Ca₂SnPCl₃ (P4/mmm, No. 123) was studied in PET-OMat-S (machine-learned potential), where its elastic constant C44 equals 10.59 GPa, its Poisson's ratio (Hill average) equals 0.306, its longitudinal speed of sound in a polycrystal equals 4.746 km/s, its transverse speed of sound in a polycrystal equals 2.507 km/s and its elastic Debye temperature equals 277.0 K.
ordered Zr₀.₅Hf₀.₅N (P4/mmm, No. 123) was studied in MACE-MPA-0 (machine-learned potential), where its elastic constant C44 equals 99.60 GPa, its Poisson's ratio (Hill average) equals 0.298, its longitudinal speed of sound in a polycrystal equals 6.463 km/s, its transverse speed of sound in a polycrystal equals 3.466 km/s and its elastic Debye temperature equals 504.2 K.